{"formula": "zinc-blende GaP", "sg": "F-43m", "case": "Mg on Ga's site next to a vacancy of P, charge -3, spin 1/2, about Cs symmetry, nucleus: Mg with 3 P at 2.59 to 2.64 Å and 3 Ga at 2.80 to 2.95 Å, part of the defect, 2.94 Å from the atom with the most spin", "xc": "HSE06", "remark": "the isotropic part lacks core polarization", "²⁵Mg principal hyperfine coupling constant of smallest magnitude [MHz]": 0.20, "intermediate-magnitude principal value of the ²⁵Mg hyperfine tensor [MHz]": 2.13, "²⁵Mg HFC principal component Aii (largest in magnitude) [MHz]": 2.55}
{"formula": "MgO", "sg": "Fm-3m", "case": "B on Mg's site next to N on O's site, charge -1, spin 1/2, about Cs symmetry, nucleus: Mg with 5 O at 2.02 to 2.15 Å, 1 N at 2.09 Å and 1 B at 2.38 Å, 2.38 Å from the atom with the most spin", "xc": "HSE06", "remark": "this charge is never the stable one; the isotropic part lacks core polarization", "²⁵Mg principal hyperfine coupling constant of smallest magnitude [MHz]": -5.61, "intermediate-magnitude principal value of the ²⁵Mg hyperfine tensor [MHz]": -5.74, "²⁵Mg HFC principal component Aii (largest in magnitude) [MHz]": -6.11}
{"formula": "theta-alumina", "case": "hydrogen–magnesium complex (Hᵢ–Mg(Al)), charge +1, spin 1/2, on the Al site with 6 O at a mean 1.93 Å, about C1 symmetry, nucleus: Mg with 6 O at 1.94 to 2.17 Å, part of the defect, 2.11 Å from the atom with the most spin", "xc": "HSE06", "remark": "HSE06, which gave the structure, may spread the hole too far; the isotropic part lacks core polarization", "²⁵Mg principal hyperfine coupling constant of smallest magnitude [MHz]": 1.53, "intermediate-magnitude principal value of the ²⁵Mg hyperfine tensor [MHz]": 2.31, "²⁵Mg HFC principal component Aii (largest in magnitude) [MHz]": 2.33}
{"formula": "C", "sg": "Fd-3m", "case": "Mg on C's site next to interstitial H, charge +1, spin 1, about C3v symmetry, nucleus: Mg with 1 H at 1.58 Å and 10 C at 1.82 to 2.59 Å, part of the defect, 1.82 Å from the atom with the most spin", "xc": "HSE06", "remark": "the isotropic part lacks core polarization", "²⁵Mg principal hyperfine coupling constant of smallest magnitude [MHz]": 13.4, "intermediate-magnitude principal value of the ²⁵Mg hyperfine tensor [MHz]": 13.4, "²⁵Mg HFC principal component Aii (largest in magnitude) [MHz]": 23.3}